Computed values

crystal & space group & system & theory & result \\
\hline
Cs$_2$GeTe$_4$ & Pnma & - & r2SCAN+rVV10 & Cs 5p PDOS per atom integrated over occupied states 6.0; Cs 5p-band center vs. VBM (occupied states) -8.38 eV; Ge 4s PDOS per atom integrated over occupied states 1.4; Ge 4s-band center vs. VBM (occupied states) -8.82 eV; Ge 4p PDOS per atom integrated over occupied states 2.5; Te 5s PDOS per atom integrated over occupied states 1.8 \\
ZnGaSn & I4mm & 119Sn Mössbauer spectrum & r²SCAN & isomer shift (IS) at the Sn site relative to CaSnO$_3$ or SnO$_2$ 2.75 mm/s; tin quadrupole splitting Δ -0.14 mm/s; tin electric field gradient (V$_{zz}$) 1.75 ×10²¹ V/m²; asymmetry parameter of the electric field gradient at Sn 0.00 \\
RbYbFeSe$_3$ & Cmcm & - & r2SCAN+rVV10 & mean Bader atomic volume of rubidium 28.0 Å3; mean Bader atomic volume of ytterbium 15.5 Å3; mean Bader atomic volume of iron 13.4 Å3; mean Bader atomic volume of selenium 36.5 Å3 \\
ScHfFe$_2$ & P4/mmm & - & r²SCAN & PDOS(E$_F$) of scandium 3d orbitals per eV per atom of Sc 0.41; PDOS(E$_F$) of hafnium 5d orbitals per eV per atom of Hf 0.37; PDOS(E$_F$) of iron 3d orbitals per eV per atom of Fe 0.91 \\
Sc4Pt2Ag3 & P-3m1 & - & r²SCAN & ε$_2$^inter(3 eV) 7.2; ε$_2$^inter(5 eV) 9.0 \\
Ti$_6$FeCo & I4/mmm & - & r²SCAN & free-carrier plasma frequency 3.75 eV; √⟨v_F²⟩ 2.87 ×10⁵ m/s; bulk resistivity × electron mean free path 10.8 ×10⁻¹⁶ Ω m²; ω$_p$,min 2.91 eV; Drude plasma energy (maximum over directions) 4.11 eV; resistivity–mean free path product along the best axis 9.10 ×10⁻¹⁶ Ω m² \\
Pd$_7$Ag & Fm-3m & - & r²SCAN & color coordinate L* 86; color coordinate a* 0.00; color parameter b* 2; CIE 1976 a,b chroma 2 \\
BiMn$_3$(BO$_3$)$_4$ & C2 & - & r2SCAN+U & 44 component of the elastic stiffness tensor in Voigt notation 33.5 GPa; 55 component of the elastic stiffness tensor in Voigt notation 60.4 GPa; 66 component of the elastic stiffness tensor in Voigt notation 79.3 GPa; 15 component of the elastic stiffness tensor in Voigt notation -16.8 GPa; 25 component of the elastic stiffness tensor in Voigt notation -18.3 GPa; 35 component of the elastic stiffness tensor in Voigt notation -19.2 GPa \\